* HSbSe2 (#12): rev-vdW-DF2 wavenumber of the lowest-lying optical phonon at the Brillouin zone centre (negative if imaginary) 42.90 cm-1, absorption edge at α = 10 μm⁻¹ 1.842 eV, reflectance (589 nm) 46.64 %, n(589 nm) 4.949, k at 589 nm 1.308, n(193 nm) 0.844
* Ag5Ti (#65): DFT-PBEsol wavenumber of the lowest-lying optical phonon at the Brillouin zone centre (negative if imaginary) 92.95 cm-1
* ordered Mg0.25Cd0.25Zn0.25Hg0.25S (#25): PBEsol+D3(BJ) wavenumber of the lowest-lying optical phonon at the Brillouin zone centre (negative if imaginary) 24.46 cm-1
* NiPt7Sn (Imm2): MACE-MPA-0 (machine-learned potential) wavenumber of the lowest-lying optical phonon at the Brillouin zone centre (negative if imaginary) 66.35 cm-1
* Li2BeSn (F-43m): DFT-r2SCAN wavenumber of the lowest-lying optical phonon at the Brillouin zone centre (negative if imaginary) 255.9 cm-1
* HgTlF3 (#221): DFT-PBEsol (remark: doubtful: two programs disagree under PBEsol) wavenumber of the lowest-lying optical phonon at the Brillouin zone centre (negative if imaginary) -82.29 cm-1
* TlAg2BaSe4 (#121): DFT-PBEsol wavenumber of the lowest-lying optical phonon at the Brillouin zone centre (negative if imaginary) 34.92 cm-1
* AlB2NSb2 (#156): DFT (LDA) wavenumber of the lowest-lying optical phonon at the Brillouin zone centre (negative if imaginary) 67.05 cm-1
* Ni6Ge2Si (P-62m): DFT-PBEsol wavenumber of the lowest-lying optical phonon at the Brillouin zone centre (negative if imaginary) 114.6 cm-1
* Y3RuTl3Ge2 (P-62m): PET-MAD-S 1.6 (machine-learned potential) wavenumber of the lowest-lying optical phonon at the Brillouin zone centre (negative if imaginary) 71.64 cm-1
* Al2TaC2 (C2/c): PET-OMat-S (machine-learned potential) wavenumber of the lowest-lying optical phonon at the Brillouin zone centre (negative if imaginary) 63.46 cm-1
* ordered CsK0.5Rb0.5Se3 (#8): PET-OMAD-S (machine-learned potential) wavenumber of the lowest-lying optical phonon at the Brillouin zone centre (negative if imaginary) 28.97 cm-1
* Li3Pt4Mn (#47): MACE-MPA-0 (machine-learned potential) wavenumber of the lowest-lying optical phonon at the Brillouin zone centre (negative if imaginary) 77.61 cm-1
* YZn2Ga2 (I4/mmm): PET-OMat-S (machine-learned potential) wavenumber of the lowest-lying optical phonon at the Brillouin zone centre (negative if imaginary) 67.04 cm-1
* AlK2F6 (#164): SevenNet-0 (machine-learned potential) wavenumber of the lowest-lying optical phonon at the Brillouin zone centre (negative if imaginary) 84.19 cm-1
* ordered Rb0.5K0.5LiCdTe2 (#21): DFT-PBEsol wavenumber of the lowest-lying optical phonon at the Brillouin zone centre (negative if imaginary) 37.89 cm-1, ⟨ε∞⟩ 6.217, directionally averaged long-wavelength refractive index 2.493
* Al6RhCoW4 (#164): PET-OMat-S (machine-learned potential) wavenumber of the lowest-lying optical phonon at the Brillouin zone centre (negative if imaginary) 107.1 cm-1
* Nb2Zr2B3 (#12): DFT-PBEsol wavenumber of the lowest-lying optical phonon at the Brillouin zone centre (negative if imaginary) 153.7 cm-1
* PtCo4Fe (#216): DFT-HSE06 (remark: doubtful: the run may have ended in a false, metastable or unconverged electronic or spin state) wavenumber of the lowest-lying optical phonon at the Brillouin zone centre (negative if imaginary) -244.1 cm-1
* NbCoMnSi2 (#119): MACE-MPA-0 (machine-learned potential) (remark: not the ground state) wavenumber of the lowest-lying optical phonon at the Brillouin zone centre (negative if imaginary) 121.1 cm-1
* Al5Co4Zr (#123): MACE-MPA-0 (machine-learned potential) wavenumber of the lowest-lying optical phonon at the Brillouin zone centre (negative if imaginary) 88.32 cm-1
* SnIn2Ni5 (#139): PET-OMat-S (machine-learned potential) wavenumber of the lowest-lying optical phonon at the Brillouin zone centre (negative if imaginary) -63.53 cm-1
* C10H9NO2 (#4), at 1 GPa: rVV10 wavenumber of the lowest-lying optical phonon at the Brillouin zone centre (negative if imaginary) 47.12 cm-1
* Zn4CuO5 (#71): MACE-MPA-0 (machine-learned potential) wavenumber of the lowest-lying optical phonon at the Brillouin zone centre (negative if imaginary) -139.4 cm-1
* GaTlCr4 (#129): PET-OMat-S (machine-learned potential) (remark: doubtful: it relaxed to a cell whose proportions differ from the given one's by over 8%) wavenumber of the lowest-lying optical phonon at the Brillouin zone centre (negative if imaginary) 39.08 cm-1
* Fe6PtNi (Fm-3m): MACE-MPA-0 (machine-learned potential) wavenumber of the lowest-lying optical phonon at the Brillouin zone centre (negative if imaginary) 97.96 cm-1
* GaRe2C (#194): PET-OMAD-S (machine-learned potential) wavenumber of the lowest-lying optical phonon at the Brillouin zone centre (negative if imaginary) 20.41 cm-1
* Cu2ScLaO4 (#164): DFT-PBEsol wavenumber of the lowest-lying optical phonon at the Brillouin zone centre (negative if imaginary) 35.68 cm-1
* SnAg2Cl6 (#148): PET-MAD-S 1.6+D3(BJ) (machine-learned potential) wavenumber of the lowest-lying optical phonon at the Brillouin zone centre (negative if imaginary) 32.15 cm-1
* ordered Sn0.5Ge0.5S2 (#112): DFT-PBEsol wavenumber of the lowest-lying optical phonon at the Brillouin zone centre (negative if imaginary) 71.16 cm-1
* OsTaP (#62): PET-MAD-S 1.6 (machine-learned potential) wavenumber of the lowest-lying optical phonon at the Brillouin zone centre (negative if imaginary) 85.41 cm-1
* Al2LuScO6 (#164): SevenNet-l3i5+D3(BJ) (machine-learned potential) wavenumber of the lowest-lying optical phonon at the Brillouin zone centre (negative if imaginary) 104.1 cm-1